Simulation summary

B3LYP-D4/C-PCM run on SiF₃-OB(OH)₂ in water, dash indicates the target bond, before onset of attack finished: r(Si–O_leaving) = 1.591 Å
B3LYP-D4/C-PCM run on transition state 1 in the aqueous-phase Si–O scission of the SiO₂ model cluster SiF₃-OSi(OH)₂F by HF, 3 further explicit waters, etchant at 1 mol/L, associative path; at this point: Si-F forms and H transfer finished: r(Si–O_leaving) = 1.594 Å, abs(ν_imag) = 189 cm^-1, d(Si–F) of the forming bond = 2.322 Å, ∠(incoming group···central atom–leaving group) = 82 °
B3LYP-D4/C-PCM run on third transition state in the aqueous cleavage of the Si-O bond of Si(OH)3-OSiH3 (a cluster model of SiO2) by water, 6 further explicit waters, in pure water, associative path; at this point: Si-O breaks finished: r(Si–O_leaving) = 2.188 Å, abs(ν_imag) = 123 cm^-1
B3LYP-D4/C-PCM run on Si(OSiH₃)₂(OH)-OSiH₃ cluster model of SiO₂ at the first transition state of silicon–oxygen bond scission by H₂PO₄⁻ in water, 3 further explicit waters, etchant at 1 mol/L, associative path; at this point: Si-O forms finished: r(Si–O_leaving) = 1.645 Å, abs(ν_imag) = 86 cm^-1, d(Si–O) of the forming bond = 2.172 Å, ∠(incoming group···central atom–leaving group) = 81 °
B3LYP-D4/C-PCM run on fifth intermediate in the aqueous cleavage of the Si-O bond of Si(NH2)3-OSiH3 (a cluster model of silicon oxynitride) by water (helped by H3PO4), 3 further explicit waters, etchant at 1 mol/L, associative path; at this point: adduct finished: r(Si–O_leaving) = 1.719 Å
B3LYP-D4/C-PCM run on first transition state in the aqueous cleavage of the Si-O bond of Si(CH3)(OH)2-OSiH3 (a cluster model of a low-k organosilicate) by H2F3⁻, 3 further explicit waters, etchant at 1 mol/L, associative path; at this point: Si-F forms and H transfer finished: r(Si–O_leaving) = 1.652 Å, abs(ν_imag) = 122 cm^-1, d(Si–F) of the forming bond = 2.130 Å, ∠(incoming group···central atom–leaving group) = 83 °
B3LYP-D4/C-PCM run on the second transition state in the aqueous cleavage of the Si-O bond of Si(NH2)3-OSiH3 (a cluster model of silicon oxynitride) by HF2⁻, 3 further explicit waters, etchant at 1 mol/L, associative path; at this point: 2 H transfers finished: r(Si–O_leaving) = 1.762 Å, abs(ν_imag) = 942 cm^-1
B3LYP-D4/C-PCM run on intermediate in the aqueous cleavage of the Si-O bond of Si(OSiH3)(CH3)2-OSiH3 (a cluster model of a low-k organosilicate) by HF, 3 further explicit waters, etchant at 1 mol/L, associative path; at this point: adduct finished: r(Si–O_leaving) = 1.713 Å, Si-F bond length (entering group) = 1.783 Å, ∠(new ligand–central atom–leaving group) = 87 °
B3LYP-D4/C-PCM run on the second transition state in the aqueous cleavage of the Si-O bond of Si(OSiH3)2(OH)-OSiH3 (a cluster model of SiO2) by H2PO4⁻, 3 further explicit waters, etchant at 1 mol/L, associative path; at this point: Si-O breaks and H transfer finished: r(Si–O_leaving) = 1.896 Å, abs(ν_imag) = 688 cm^-1
B3LYP-D4/C-PCM run on first transition state in the aqueous cleavage of the Si-O bond of Si(NHSiH3)(OSiH3)(OH)-OSiH3 (a cluster model of silicon oxynitride) by OH⁻, 3 further explicit waters, etchant at 1 mol/L, associative path; at this point: Si-O forms and H transfer finished: r(Si–O_leaving) = 1.667 Å, abs(ν_imag) = 135 cm^-1, d(Si–O) of the forming bond = 2.520 Å, ∠(incoming group···central atom–leaving group) = 175 °
B3LYP-D4/C-PCM run on second transition state in the aqueous cleavage of the Si-O bond of SiF3-OSi(OH)3 (a cluster model of SiO2) by water (helped by F⁻), 3 further explicit waters, etchant at 1 mol/L, associative path; at this point: Si-O breaks and H transfer (remark: the vibrations don't confirm a saddle) finished: r(Si–O_leaving) = 2.323 Å, abs(ν_imag) = 20 cm^-1
B3LYP-D4/C-PCM run on the second transition state in the aqueous cleavage of the Si-O bond of SiH2(OH)-OSiH3 (a cluster model of hydrogen silsesquioxane) by water, 3 further explicit waters, in pure water, associative path; at this point: Si-O breaks and H transfer finished: r(Si–O_leaving) = 1.907 Å, abs(ν_imag) = 565 cm^-1
B3LYP-D4/C-PCM run on third intermediate in the aqueous cleavage of the Si-O bond of Si(OH)3-OAl(OH)2(H2O) (a cluster model of a silicate of Al) by HF, 3 further explicit waters, etchant at 1 mol/L, associative path; at this point: adduct finished: r(Si–O_leaving) = 1.717 Å, Si-F bond length (entering group) = 1.692 Å, ∠(new ligand–central atom–leaving group) = 91 °
B3LYP-D4/C-PCM run on TS3 for Si–O cleavage by H₃PO₄ in the SiO₂ cluster model Si(OSiH₃)F₂-OSiH₃ in aqueous solution, 3 further explicit waters, etchant at 1 mol/L, associative path; at this point: Si-O breaks finished: r(Si–O_leaving) = 2.257 Å, abs(ν_imag) = 120 cm^-1
B3LYP-D4/C-PCM run on the third transition state in the aqueous cleavage of the Si-O bond of Si(OPO(OH)2)(OSiH3)2-OSiH3 (a cluster model of SiO2) by water, 3 further explicit waters, in pure water, associative path; at this point: H transfer finished: r(Si–O_leaving) = 1.834 Å, abs(ν_imag) = 544 cm^-1
ωB97X-D3(BJ) run on gaseous SiOCl2⁺, doublet, cation of: dichlorooxosilicon finished: distance between the silicon and oxygen atoms = 1.618 Å, Si–Cl distance (center to ligand) = 1.934 Å, Cl–Si–Cl angle = 126 °, angle Cl-Si-O = 117 °